We ran DFT-r2SCAN on Ag2HgGeTe4 (I-4) and found that its free path beyond which half of the heat is carried at 300 K by the Boltzmann equation in r2SCAN is 34.0 nm and its share of the heat-carrying phonons' scattering that is by four-phonon collisions at 300 K by the Boltzmann equation in r2SCAN is 29.9 %.
We ran DFT-r2SCAN on Cu2ZnSnTe3Se (Cm) and found that its free path beyond which half of the heat is carried at 300 K by the Boltzmann equation in r2SCAN is 128.4 nm and its share of the heat-carrying phonons' scattering that is by four-phonon collisions at 300 K by the Boltzmann equation in r2SCAN is 13.8 %.
We ran DFT-r2SCAN on YWN2 (Pnma) and found that its free path beyond which half of the heat is carried at 300 K by the Boltzmann equation in r2SCAN is 54.2 nm and its share of the heat-carrying phonons' scattering that is by four-phonon collisions at 300 K by the Boltzmann equation in r2SCAN is 2.8 %.
When CdIn4Sb4Se (R3m) is calculated with r²SCAN+rVV10, the free path beyond which half of the heat is carried at 300 K by the Boltzmann equation in r2SCAN is 156.4 nm and the share of the heat-carrying phonons' scattering that is by four-phonon collisions at 300 K by the Boltzmann equation in r2SCAN is 24.0 %.